Mn₂YPN(100) surface (Cmcm), 5.4 Å thick layer by HSE -> density of states within about 0.2 eV of the Fermi level 0.401 states/eV per atom, spin polarisation near the Fermi level 8.84 %, largest spin moment on one atom 3.545 μB
NiSrSi₃(100) surface (I4mm), 10.4 Å thick layer by MGGAC -> density of states within about 0.2 eV of the Fermi level 0.371 states/eV per atom
CaCuO2 (Cmmm) by r²SCAN+D3(BJ)-ATM -> density of states within about 0.2 eV of the Fermi level 0.213 states/eV per atom
Sc6SeS5 (C2/m), (010) surface, 16.5 Å film by HSE -> density of states within about 0.2 eV of the Fermi level 0.255 states/eV per atom
GdMn2Si2 (I4/mmm), (100) surface, 7.7 Å film by r²SCAN -> density of states within about 0.2 eV of the Fermi level 0.505 states/eV per atom, spin polarisation near the Fermi level 8.71 %, largest spin moment on one atom 7.308 μB
Bi₄CuAu₅(110) surface (I4), 18.2 Å thick layer by r²SCAN -> density of states within about 0.2 eV of the Fermi level 0.432 states/eV per atom
ZnNiBaAs₂ (I4̄m2) by r²SCAN -> density of states within about 0.2 eV of the Fermi level 0.596 states/eV per atom
Ag₈Rh(001) surface (I4/mmm), 8.1 Å thick layer by r²SCAN+SOC (remark: doubtful) -> density of states within about 0.2 eV of the Fermi level 0.302 states/eV per atom
Mo₂Ta₅(0001) surface (R3̄m), 19.5 Å thick layer by HSE -> density of states within about 0.2 eV of the Fermi level 0.870 states/eV per atom
NiPrGe₂(001) surface (Cmcm), 4.2 Å thick layer by optPBE-vdW (remark: doubtful) -> density of states within about 0.2 eV of the Fermi level 2.271 states/eV per atom
Rh3CoGa4 (P4/mmm), (110) surface, 10.5 Å film by r²SCAN (remark: doubtful) -> density of states within about 0.2 eV of the Fermi level 0.385 states/eV per atom, spin polarisation near the Fermi level -8.60 %, largest spin moment on one atom 1.123 μB
Ga₃Ti₂(100) surface (P4/m), 15.5 Å thick layer by r²SCAN+SOC -> density of states within about 0.2 eV of the Fermi level 0.560 states/eV per atom
Sc₄Y(110) surface (I4/mmm), 9.3 Å thick layer by rev-vdW-DF2 -> density of states within about 0.2 eV of the Fermi level 2.533 states/eV per atom
NbTiGe(101̄0) surface (P6̄2m), 11.9 Å thick layer by WC -> density of states within about 0.2 eV of the Fermi level 0.841 states/eV per atom
Pt₆Y₂P(0001) surface (R3̄m), 17.0 Å thick layer by r²SCAN -> density of states within about 0.2 eV of the Fermi level 0.293 states/eV per atom
VTi₂Ge₆ (C222) by MS-PBEl -> density of states within about 0.2 eV of the Fermi level 0.377 states/eV per atom
Pt3Pd2, (110) film, about 8 Å thick ({100} on the underlying cubic axes) by HISS -> density of states within about 0.2 eV of the Fermi level 0.774 states/eV per atom
AgCuAu2Sn2 (Immm), (001) surface, 6.8 Å film by DFT-LDA (remark: doubtful) -> density of states within about 0.2 eV of the Fermi level 0.410 states/eV per atom
SrSb₂(010) surface (P2₁/m), 13.0 Å thick layer by GGA-PBEsol -> density of states within about 0.2 eV of the Fermi level 0.351 states/eV per atom
PrLi₃Sb₂(101̄0) surface (P3̄m1), 3.9 Å thick layer by GGA-PBEsol -> density of states within about 0.2 eV of the Fermi level 1.502 states/eV per atom, spin polarisation near the Fermi level 87.14 %, largest spin moment on one atom 2.153 μB
C54-titanium disilicide(110) surface, 8.2 Å thick layer by rMS-RPBEl -> density of states within about 0.2 eV of the Fermi level 0.539 states/eV per atom
Co₄Rh₃ (R3̄m) by DFT-LDA -> density of states within about 0.2 eV of the Fermi level 1.551 states/eV per atom, spin polarisation near the Fermi level -12.98 %, largest spin moment on one atom 1.666 μB
Ga₂ZrSc₂, (101) slab, thickness ≈ 12 Å, indices referred to the ordered cell, Sn substituted for the outermost Ga by HISS -> density of states within about 0.2 eV of the Fermi level 0.668 states/eV per atom
SnInSc₄C₂(112̄0) surface (P6̄m2), 8.3 Å thick layer by HSE -> density of states within about 0.2 eV of the Fermi level 0.282 states/eV per atom
Sr2Ni3 (Immm), (100) surface, 4.2 Å film by HISS -> density of states within about 0.2 eV of the Fermi level 0.762 states/eV per atom
MgTiAu4 (P4/mmm), (110) surface, 4.8 Å film by r²SCAN+SOC -> density of states within about 0.2 eV of the Fermi level 0.838 states/eV per atom
Sn₃In (I4/mmm) by HSE -> density of states within about 0.2 eV of the Fermi level 0.445 states/eV per atom, mean Fermi velocity 12.75 10⁵ m/s
HgCs₂Br(001) surface (Cmcm), 5.2 Å thick layer by GGA-PBEsol -> density of states within about 0.2 eV of the Fermi level 0.509 states/eV per atom
UPtSn (P-62m), (10-10) surface, 19.0 Å film by GGA-PBEsol -> density of states within about 0.2 eV of the Fermi level 2.347 states/eV per atom, spin polarisation near the Fermi level 71.31 %, largest spin moment on one atom 2.370 μB
AlNiIrY₂(100) surface (Imm2), 4.1 Å thick layer by r²SCAN (remark: doubtful) -> density of states within about 0.2 eV of the Fermi level 0.652 states/eV per atom
fluorite-type iron disilicide(110) surface, 5.7 Å thick layer by WC -> density of states within about 0.2 eV of the Fermi level 0.703 states/eV per atom
Pd₃ZrSc₂(110) surface (P4/mmm), 4.6 Å thick layer by r²SCAN -> density of states within about 0.2 eV of the Fermi level 0.879 states/eV per atom